In the lab, Ni2B (I4/mcm) shows a = 4.991, c = 4.247 Å (C16) and a density of 7.9 g/cm³ (CuAl2 type). tetragonal Ni<sub>2</sub>B (dinickel boride) [I4/mcm] was studied in r2SCAN, where its lattice constant a equals 4.927 Å, its lattice constant c equals 4.214 Å, its density equals 8.323 g/cm³, its mean distance to the nearest neighbour equals 2.111 Å, its shortest distance from B to its first shell of neighbours equals 2.107 Å and its longest distance from B to its first shell of neighbours equals 2.113 Å.

Within AM05, tetragonal MoNNb [P4/nmm] is found to have a volume of 12.1 Å³/atom.

Within PBEsol, monoclinic NTiZnZr [P2/m] is found to have a density of states within about 0.4 eV of the Fermi level of 0.559 states/eV per atom, a shear modulus (Hill average) of 67.32 GPa, a Young's modulus (Hill average) of 173.3 GPa, a highest zone-centre vibration of the computed cell of 618.0 cm⁻¹, an energy of mixing from Ti2ZnN and Zr2ZnN in the R-3m structure of 57.45 meV/atom and a Poisson's ratio (Hill average) of 0.287.

Cu4ZnAl [C2/m] (-1.5% biaxial strain in the (100) plane) was studied in r2SCAN (remark: doubtful: it relaxed to a cell whose proportions differ from the given one's by over 8%), where its density of states within about 0.2 eV of the Fermi level equals 0.247 states/eV per atom, its energy relative to the unstrained cell equals 2.622 meV/atom and its mean in-plane stress, positive in tension equals -2.279 GPa.